Simulation summary

Task: estimate the HSE12 result for tetragonal Sr<sub>2</sub>Ir<sub>2</sub>AlSi in No. 99 (biaxially strained by -4.5% in the (001) plane, cell otherwise fixed).
Answer: calculated electronic band gap 0.00 eV